Computed values

[hybrid DFT (HSE06)] silicon (Si), manganese at an interstitial site (Mn(i)): distance from the Mn atom to its nearest neighbour, Si (charge +2) = 2.46 Å, distance from the Mn atom to its nearest neighbour, Si (charge +1) = 2.40 Å, distance from the Mn atom to its nearest neighbour, Si (charge 0) = 2.39 Å